Formula, Method, Remark, Result
Mg₀.₇Y₀.₃O₁.₁₅/4H-SiC interface, r²SCAN with hybrid band edges, a learned potential made the glass, "valence band offset (VBO, barrier for holes) 2.642 eV"
F-43m GaSb(110) on Fd-3m La2Hf2O7(110), r²SCAN+rVV10 with HSE06 band edges, -, valence band discontinuity ΔEv (positive if higher in the film) 3.42 eV; conduction band discontinuity ΔEc (positive if higher in the film) -1.87 eV